First-principles data

| Compound | Space group | Method | Electron density of states mass [m_e] | Effective density of conduction states at 300 K [per cm³] | Distance to the next conduction band [eV] | Hole mass [m_e] | Hole density of states mass [m_e] | Effective density of valence states at 300 K [per cm³] |
|---|---|---|---|---|---|---|---|---|
| GaRhMoO6 | P42nm | r²SCAN | 1.6 | 5.3e+19 | 0.37 | 3.5 | 13 | 1.2e+21 |
| AcI3 (actinium iodide) | P63/m | r²SCAN+rVV10 | 0.67 | 1.4e+19 | 0.50 | 1.7 | 3.5 | 1.6e+20 |
| RbSCN (rubidium thiocyanate) | Pnma | r²SCAN+rVV10 | 0.68 | 1.4e+19 | 0.23 | 4.6 | 9.0 | 6.8e+20 |
| K2SiS3 (potassium metathiosilicate) | P-1 | r²SCAN+rVV10 | 1.2 | 3.4e+19 | 0.86 | 4.8 | 5.6 | 3.4e+20 |